Ba₂RhNbO₆ [P6₃/mmc, #194] was studied in r²SCAN, where its per-axis rms displacement of Ba atoms from equilibrium at 298 K equals 0.082 Å, its per-axis rms displacement of Rh atoms from equilibrium at 298 K equals 0.053 Å, its per-axis rms displacement of Nb atoms from equilibrium at 298 K equals 0.055 Å and its per-axis rms displacement of O atoms from equilibrium at 298 K equals 0.083 Å.

Within r²SCAN, Mg₂CdZnO₄ [I4̄2m, #121] is found to have a per-axis rms displacement of Mg atoms from equilibrium at 298 K of 0.085 Å, a per-axis rms displacement of Cd atoms from equilibrium at 298 K of 0.094 Å, a per-axis rms displacement of Zn atoms from equilibrium at 298 K of 0.087 Å and a per-axis rms displacement of O atoms from equilibrium at 298 K of 0.088 Å.

Within r²SCAN, Sr2InOsO6 [P21/c] is found to have a per-axis rms displacement of Sr atoms from equilibrium at 298 K of 0.085 Å, a per-axis rms displacement of In atoms from equilibrium at 298 K of 0.061 Å, a per-axis rms displacement of Os atoms from equilibrium at 298 K of 0.053 Å and a per-axis rms displacement of O atoms from equilibrium at 298 K of 0.090 Å.

Within r²SCAN+U, CaMoO₃ [P2₁/c, #14] is found to have a per-axis rms displacement of Ca atoms from equilibrium at 298 K of 0.082 Å, a per-axis rms displacement of Mo atoms from equilibrium at 298 K of 0.053 Å and a per-axis rms displacement of O atoms from equilibrium at 298 K of 0.080 Å.

half-Heusler TiNiSn [F-43m] was studied in r²SCAN, where its per-axis rms displacement of Ti atoms from equilibrium at 298 K equals 0.068 Å, its per-axis rms displacement of Ni atoms from equilibrium at 298 K equals 0.067 Å and its per-axis rms displacement of Sn atoms from equilibrium at 298 K equals 0.066 Å.

Within r²SCAN+U, MnAs2O6 [P-31m] is found to have a per-axis rms displacement of Mn atoms from equilibrium at 298 K of 0.080 Å, a per-axis rms displacement of As atoms from equilibrium at 298 K of 0.058 Å and a per-axis rms displacement of O atoms from equilibrium at 298 K of 0.071 Å.

Within r²SCAN+U, Fe2F5·2H2O [C2/c] is found to have a per-axis rms displacement of Fe atoms from equilibrium at 298 K of 0.090 Å, a per-axis rms displacement of O atoms from equilibrium at 298 K of 0.155 Å, a per-axis rms displacement of H atoms from equilibrium at 298 K of 0.197 Å and a per-axis rms displacement of F atoms from equilibrium at 298 K of 0.126 Å.

Within r²SCAN+rVV10, Rb₄CdCl₆ [R3̄c, #167] is found to have a per-axis rms displacement of Rb atoms from equilibrium at 298 K of 0.160 Å, a per-axis rms displacement of Cd atoms from equilibrium at 298 K of 0.126 Å and a per-axis rms displacement of Cl atoms from equilibrium at 298 K of 0.148 Å.